silver palladium indium antimonide (AgPd$_5$InSb) (No. 107) / optB88-vdW (remark: doubtful: it includes the strain energy of another functional's geometry) / energy of mixing from Ag6InSb and Pd6InSb in the I4/mmm structure: -53.84 meV/atom